Calculated properties

r²SCAN+rVV10 run on free-standing (-101) slab of monoclinic (P21/c) Hf0.5Zr0.5O2 with 8 cation layers, Hf planes alternating with Zr planes, H2O coverage: 5 per 35 Å² cell on each face (remark: the same calculation in HSE06 missed its lab check; some molecules are loosely bound and turn easily; sensitive to the arrangement of H; the k-mesh can miss a band edge) finished: E_vac − E_VBM(bulk) averaged over both surfaces = 6.28 eV
HSE06 on r²SCAN+rVV10 geometries run on free-standing (001) slab of monoclinic (P21/c) ZrO2 with 6 cation layers, with 2 adsorbed NH3 per face in a 27 Å² surface unit cell (remark: this method missed its lab check; sensitive to the arrangement of H; the k-mesh can miss a band edge) finished: E_vac − E_VBM(bulk) averaged over both surfaces = 5.33 eV